Computed values

PBEsol run on BaAu2AlSn (P4/nmm), neutral Sn_Au (4-fold site), 30-atom cell, from the pure elements (remark: doubtful: a label or description may not fit the structure that was computed) finished: ΔEf = 0.4 eV
PBEsol run on Ni3Ga2Al (P-3m1), Si_Ga, 1 in 12 finished: substitution energy E_sub = -0.3 eV
HSE06+D3(BJ) run on Sb3Se4 (R-3m), neutral V_Se (3-fold site), 49-atom cell finished: average DOS within approximately ±0.4 eV of the Fermi level = 0.291 states/eV per atom
SevenNet-0 (machine-learned potential) run on RhCo2Ni (P3m1) finished: formation energy = 0.1 eV atom⁻¹
HSE06 run on hexagonal CsVCl3 (P63/mmc), (11-20) surface, 10.8 Å film (remark: not the ground state) finished: computed energy gap = 2.7 eV
HSE06 run on TlCu2InCl6 (R-3), Cd_In, 1 in 4 finished: net spin magnetic moment per cell = 1 μ_B
PBEsol+D3 run on K2MgH4(001) surface (I4/mmm), 20.1 Å film finished: electron affinity χ = 0.7 eV
PBEsol run on Li4Si2Se5S (Cm) finished: longitudinal wave velocity of the polycrystalline aggregate = 3.929 km s⁻¹, shear sound speed (polycrystalline) = 1.966 km s⁻¹, elastic Debye temperature θD = 234.2 K
LDA run on InAl5As6 (C2), (100) surface, 18.3 Å film finished: valence band maximum below the vacuum level = 5.3 eV
LDA run on ZrMnCu4 (F-43m) finished: net magnetization = 0.6 μB/atom
r²SCAN run on Hg2OCl (C2/c), neutral V_Hg (5-fold site), 32-atom cell finished: average outward displacement of the defect's nearest neighbors = 0.200 Å, displacement d_max of the most displaced host atom = 0.810 Å
mBEEF run on Sc2BiO(001) surface (P4/nmm), 8.3 Å film finished: average DOS within approximately ±0.2 eV of the Fermi level = 0.702 states/eV per atom